Calculated properties

InAlCTe(11-20) (space group R3m), 5.4 Å film; SevenNet-l3i5 (machine-learned potential); surface energy γ: 0.6 J/m2
face-centered cubic lithium metal; GGA-PBE; bulk modulus B: 14 GPa; vs experiment: Li (Im-3m): bulk modulus 11.1 GPa (293 K)
Zn4CdS3Se2 (space group Cm); Stillinger-Weber (force field); bulk modulus B: 77 GPa
titanium monosilicide, (010)-oriented film, about 8 Å thick, with Ta for the outermost Ti; GGA-PBE; mean nearest-neighbour (NN) spacing: 2.634 Å; vertical height h between the lowest and highest atoms: 6.547 Å; separation between a replacement atom and the closest atom in the rest of the thin film: 2.633 Å